* Al₅PNAsSb₂ [Cm, No. 8]: r²SCAN mean interatomic distance between phosphorus and its 4 nearest neighbouring atoms 2.410 Å, mean interatomic distance between nitrogen and its 4 nearest neighbouring atoms 2.051 Å
* InGa₂AlPN₃ [Cm, No. 8]: r²SCAN mean interatomic distance between phosphorus and its 4 nearest neighbouring atoms 2.274 Å, mean interatomic distance between nitrogen and its 4 nearest neighbouring atoms 2.049 Å
* GaIn3SbP2As [Cm]: r²SCAN mean interatomic distance between phosphorus and its 4 nearest neighbouring atoms 2.552 Å, mean interatomic distance between antimony and its 4 nearest neighbouring atoms 2.717 Å
* In10N2As3PSb4 [Pm]: PBEsol mean interatomic distance between phosphorus and its 4 nearest neighbouring atoms 2.562 Å, mean interatomic distance between arsenic and its 4 nearest neighbouring atoms 2.626 Å
* MnRuBi₃P [Pm, No. 6]: r²SCAN (remark: not the ground state) mean interatomic distance between phosphorus and its 4 nearest neighbouring atoms 2.491 Å, mean interatomic distance between bismuth and its 4 nearest neighbouring atoms 2.889 Å
* ordered La₂Cu₄GeSb₀.₅P₂.₅ [Fmm2, No. 42]: r²SCAN mean interatomic distance between phosphorus and its 4 nearest neighbouring atoms 2.423 Å
* In₅Sb₂PS₃ [Pmm2, No. 25]: HSE06 mean interatomic distance between phosphorus and its 4 nearest neighbouring atoms 2.575 Å